We ran DFT (PBEsol) on tetragonal potassium gold chloride K₂AuCl₄ in P4/mmm and found that its elastic stiffness constant C44 is 6.84 GPa, its ω_max(Γ) of the simulation cell is 277.1 cm^-1, its Poisson's ratio (Voigt–Reuss–Hill average) is 0.265, its speed of sound (longitudinal, polycrystalline) is 2.642 km s⁻¹, its S-wave velocity of the polycrystalline material is 1.493 km s⁻¹ and its Debye temperature derived from elastic moduli is 161.2 K.
When Pb4SSe2Te in R3m (at 4 GPa) is calculated with hybrid DFT (HSE06), the relative volume change is -6.682 %.
We ran PET-OMat-S (machine-learned potential) on rhombohedral Ba₂CoAl intermetallic in R3m and found that its E_f is 0.01 eV per atom.
When SrThCl6 in R-3 is calculated with DFT (PBEsol), the E_f is -2.31 eV per atom.
We ran DFT (r2SCAN) on Rb2KTcO4 in I-4 (remark: without LO-TO splitting) and found that its top zone-centre optical mode is 802 cm^-1.
We ran DFT (r2SCAN) on tetragonal Sc₂Pt₂Ni₂ZnIn in P4̄m2 and found that its density of states within about 0.4 eV of the Fermi energy is 0.571 states/eV per atom and its ω_max(Γ) of the simulation cell is 281.5 cm^-1.
We ran DFT (LDA) on L10 AuCu in P4/mmm ([001] axis strained uniaxially by -2.4%) (remark: without LO-TO splitting) and found that its top zone-centre optical mode is 214 cm^-1.
We ran r2SCAN+SOC on monoclinic TiTa₂Nb₂ intermetallic in C2/m and found that its calculated energy gap is 0.00 eV.
When monoclinic strontium platinum phosphide SrPtP₂ in P2/m (lattice parameters set to SrPtAs₂ values) is calculated with DFT (PBEsol), the density of states within about 0.2 eV of the Fermi energy is 0.156 states/eV per atom and the average vF is 4.673 10⁵ m/s.
We ran DFT (r2SCAN) on rhombohedral ordered Cd₀.₅Zn₀.₅S₀.₇₅Te₀.₂₅ in R3m (biaxial ε∥ = -2%, (0001) plane) and found that its lowest zone-centre optic mode frequency (negative when imaginary) is 20.78 cm^-1.
We ran r2SCAN+rVV10 on LuO3 in Cmcm (+2% biaxial strain in the (001) plane) and found that its cell volume per atom is 11.2 Å^3/atom.
When hexagonal HfTa₂ intermetallic in P6̄m2 is calculated with hybrid DFT (HSE06), the calculated energy gap is 0.00 eV.
When tetragonal MgPd₂Ag intermetallic in P4/mmm is calculated with DFT (PBEsol), the E_f is -0.40 eV per atom.
We ran DFT (PBEsol) on monoclinic NbNO in C2/m and found that its total (electronic + ionic) dielectric constant is 58.1.
When tetragonal LaIr₂B₂C in I4/mmm is calculated with PET-MAD-S 1.6 (machine-learned potential), the cell volume per atom is 13.1 Å^3/atom.
We ran r2SCAN+D4 on monoclinic gold bismuth oxide AuBiO₂ in C2/m (remark: doubtful) and found that its directionally averaged hole effective mass (harmonic mean) is 1.481 m_e.
When cubic ordered Al₀.₂₅In₀.₇₅Sb in P4̄3m is calculated with SCAN+rVV10, the cell volume per atom is 32.9 Å^3/atom.
We ran PET-OMat-S (machine-learned potential) on Mg2HfIn in P4/mmm and found that its elastic stiffness constant C44 is 53.07 GPa, its Poisson's ratio (Voigt–Reuss–Hill average) is 0.224, its speed of sound (longitudinal, polycrystalline) is 4.319 km s⁻¹, its S-wave velocity of the polycrystalline material is 2.576 km s⁻¹ and its Debye temperature derived from elastic moduli is 306.3 K.
We ran DFT (PBEsol) on orthorhombic ordered AlAs₀.₂Sb₀.₈ in Imm2 (external pressure of 0.5 GPa) (remark: without LO-TO splitting) and found that its top zone-centre optical mode is 341 cm^-1.
When In4GaN5 in Immm is calculated with DFT (r2SCAN), the density is 8.285 g/cm3, the avg. NN distance rNN is 2.250 Å, the unit-cell parameter a is 3.224 Å, the lattice parameter b is 4.599 Å, the unit-cell edge length c is 16.20 Å and the average of the 6 shortest interatomic distances from the In site is 2.308 Å.
We ran hybrid DFT (HSE06) on SrAgO2 in C2/m and found that its calculated energy gap is 1.54 eV.
As measured, unstrained CdSe (P63mc) has a band gap of 1.74 eV (300 K). We ran hybrid DFT (HSE06) on wurtzite CdSe in P6₃mc (biaxial ε∥ = +0.5%, (101̄0) plane) and found that its calculated minimum direct energy gap is 1.538 eV.
When B20 NiSi (uniaxial ε_[111] = +2.4%, ε⊥ = 0) is calculated with HSEsol, the density of states within about 0.2 eV of the Fermi energy is 0.244 states/eV per atom, the E_strain is 6.270 meV atom⁻¹ and the σ (uniaxial, tension positive) is 7.134 GPa.
When hcp Ag in P63/mmc (+2% biaxial strain in the (11-20) plane) is calculated with DFT (r2SCAN), the lowest zone-centre optic mode frequency (negative when imaginary) is 53.98 cm^-1.
When rhombohedral BeCd₃TeS₃ in R3m (lattice parameters set to BeHg₃TeS₃ values) is calculated with HSE12 (remark: without LO-TO splitting), the top zone-centre optical mode is 444 cm^-1.
We ran PET-OMat-S (machine-learned potential) on hexagonal Y₂CN₂O₂ in P6₃/mmc ([0001] axis strained uniaxially by +2.25%) and found that its E_strain is 3.890 meV atom⁻¹ and its σ (uniaxial, tension positive) is 3.916 GPa.
When trigonal ordered Ga₀.₅Al₀.₅As₀.₅Sb₀.₅ in P3m1 is calculated with DFT (r2SCAN) (remark: without LO-TO splitting), the top zone-centre optical mode is 325 cm^-1.
We ran DFT (PBEsol) on tetragonal V₂MoRu intermetallic in P4/mmm and found that its lowest zone-centre optic mode frequency (negative when imaginary) is 147.3 cm^-1.
Experiment gives ZnTiO3 (R-3) a band gap of 3.06 eV. We ran hybrid DFT (HSE06) on ecandrewsite (ZnTiO₃) and found that its calculated minimum direct energy gap is 4.888 eV.
When cubic ordered Ti₀.₅Hf₀.₅Zn₂ in F4̄3m is calculated with HSE12, the density of states within about 0.2 eV of the Fermi energy is 0.245 states/eV per atom, the spin polarisation of the electronic states near the Fermi level is -5.83 % and the max. atomic spin moment ms is 1.683 μB.
We ran PET-OMAD-S (machine-learned potential) on orthorhombic ordered Ge₀.₂₅Sn₀.₇₅Te₀.₇₅Se₀.₂₅ in Amm2 and found that its bulk modulus B is 40 GPa.
We ran DFT (PBEsol) on monoclinic Cs₃La₃S₃Te₂Se in Cm and found that its directionally averaged hole effective mass (harmonic mean) is 0.667 m_e, its GH is 18.18 GPa, its VRH-averaged elastic modulus E is 46.23 GPa, its Poisson's ratio (Voigt–Reuss–Hill average) is 0.271 and its speed of sound (longitudinal, polycrystalline) is 3.438 km s⁻¹.